First-principles data

Q: What does HSEsol give for NaMnVF₆ [P4₂nm, no. 102]?
A: The largest local magnetic moment (spin contribution) is 4.635 μ_B.